Calculated properties

r2SCAN+rVV10 gives the reaction H2(g) + Cl* → H* + HCl(g) (exchange with a surface group; the molecule's H atom bonds to the surface group's Cl atom, and the rest of the molecule stays on the surface) at a surface Al atom on AlSb (110) surface, otherwise clean (neighbouring Sb capped by H, 1.61 nm² simulation cell) a q<sub>Bader</sub> of the reacting Al atom at the TS of 1.97 e and a q<sub>Bader</sub> of the reacting Cl atom at the TS of -0.62 e.